With PBE0-D3(BJ)//ωB97X-D3(BJ), we obtain for the gas-phase ligand-exchange reaction TaF₅ + AlCl₃ → TaClF₄ + AlCl₂F (remark: not checked against measurements) a reaction enthalpy at 298 K of 7.5 kJ/mol.

Calculations on the gas-phase reaction Ru(CH2CHCH2)2(cod) → Ru(CH2CHCH2)2 + cod (cod: 1,5-cyclooctadiene) with RPBE//PBE0-D3(BJ) (remark: not checked against measurements; a ground state's spin is unsure) yield a reaction enthalpy at 298 K of 122.1 kJ/mol.